According to DD-RSH-CAM, monoclinic K2O (C2/m) has an offset of the lowest direct gap above the band gap calculated with DD-RSH-CAM of 0.27 eV.
At the DD-RSH-CAM with spin-orbit coupling level, LaF3 (P63/mmc) shows an offset of the lowest direct gap above the band gap calculated with DD-RSH-CAM of 0.24 eV.